DFT results

## HgMoO4 (C2/c), -2.4% biaxial strain in the (100) plane
PBEsol results
total energy per atom referenced to zero strain: 4.316 meV/atom
mean biaxial stress (tension positive): -2.214 GPa

## MoIr2Si2 (No. 164)
r2SCAN results
ρ_ab (phonon-limited, 300 K): 24.76 μΩ cm
c-axis resistivity due to electron-phonon scattering at 300 K: 28.64 μΩ cm
λ_e-ph: 0.736
average distance an electron travels between collisions at 300 K: 3.737 nm

## GeSbTe3 (No. 160), uniaxial [1-100] strain of -2.4%
LDA results
volume: 28.7 Å³/atom

## Pt2AgAu (P2/m), +2% biaxial strain in the (001) plane
PET-MAD-S 1.6 (machine-learned potential) results
remark: without LO-TO splitting
highest-frequency Γ mode without LO–TO splitting: 181 cm^-1

## Cu2HOCl (No. 99)
optB88-vdW results
remark: without LO-TO splitting
highest-frequency Γ mode without LO–TO splitting: 3439 cm^-1

## Ag3Al (No. 25)
LDA results
remark: doubtful: the k-mesh, or the interpolation on it, may be too coarse
electronic density of states near the Fermi level (within about 0.2 eV): 0.298 states/eV per atom

## ScCo3B2 (P6/mmm)
HSE03 results
remark: doubtful: it relaxed to a cell whose proportions differ from the given one's by over 8%
calculated bandgap energy: 0.00 eV

## PdCuPO (No. 129)
PBEsol results
bulk elastic modulus: 116 GPa

## Rb3AuI2 (Immm)
r2SCAN results
formation energy from the elements: -1.31 eV atom⁻¹

## SrLa2SnO6 (No. 146)
HSE06 results
lowest optical-branch frequency at the BZ center (negative for an imaginary mode): 111.0 cm^-1

## Cu2SnTe3 (No. 44), +3% (010) biaxial strain, out-of-plane dimension fixed
r2SCAN results
⟨d_NN⟩: 2.655 Å
shortest center-to-vertex distance in the Cu coordination polyhedron: 2.618 Å
longest Cu bond length in the first coordination shell: 2.639 Å

## ZnSbS (No. 31)
HSE06 results
remark: doubtful: it includes the strain energy of another functional's geometry
formation energy from the elements: -0.30 eV atom⁻¹